Calculated properties

BaSi$_{6}$N$_{8}$O in Imm2, orthorhombic by HSE06 -> computed bandgap 5.62 eV
SrAl$_{2}$C$_{2}$ in P$\bar{3}$m1, trigonal by HSE06 -> computed bandgap 1.12 eV
ordered Ga$_{0.5}$Al$_{0.5}$As in Cm, monoclinic by HSE06 -> computed bandgap 1.72 eV
Cd$_{3}$Ag in Cmmm, orthorhombic by SOGGA -> computed bandgap 0.00 eV